{"formula": "In5CoNd", "sg": "P4/mmm, tetragonal", "xc": "r²SCAN", "elastic modulus c11 [GPa]": 127, "elastic modulus c12 [GPa]": 34.2, "elastic modulus c13 [GPa]": 41.6, "elastic modulus c33 [GPa]": 134, "elastic modulus c44 [GPa]": 35.4, "elastic modulus c66 [GPa]": 47.2}
{"formula": "Pd3LaGe", "sg": "Cmcm, orthorhombic", "xc": "r²SCAN", "La 5d PDOS at EF (states/eV/La atom)": 0.71, "La 4f PDOS at EF (states/eV/La atom)": 0.083, "Pd 4d PDOS at EF (states/eV/Pd atom)": 0.26, "Ge 4s PDOS at EF (states/eV/Ge atom)": 0.065, "Ge 4p PDOS at EF (states/eV/Ge atom)": 0.64}
{"formula": "AlAgSc4", "sg": "C2/m, monoclinic", "xc": "r²SCAN", "avg. Bader charge (Ag) [e]": -1.78, "avg. Bader charge (Al) [e]": -1.72}
{"formula": "K2IF7", "sg": "C2/c", "xc": "r²SCAN", "⟨V_Bader⟩(K) [Å^3]": 19.9, "⟨V_Bader⟩(I) [Å^3]": 11.3, "⟨V_Bader⟩(F) [Å^3]": 15.2}